Formula  Symmetry  System  Functional  Calculated maximum gap around the Fermi energy [eV]  Calculated occupied-unoccupied gap [eV]
triclinic Pb8Sn2Se5Te5  P1  sulfur atom occupying a selenium lattice site (site 3 of 5), substitution level 1/10  hybrid DFT (HSE06)  0.772  0.772